compound, space group, case, method, result
Heusler Fe2GaTi(1 1 0), -, 8.1 Å thick film, PBEsol+SOC, work function 4.51 eV
orthorhombic BaCuGa2, Cmcm, -, DFT (PBEsol), density of states within about 0.4 eV of the Fermi level 0.452 states/eV per atom; shear modulus (Hill average) 27.21 GPa; Young's modulus (Hill average) 69.69 GPa; Poisson's ratio (Hill average) 0.281; longitudinal speed of sound in a polycrystal 3.731 km/s; transverse speed of sound in a polycrystal 2.061 km/s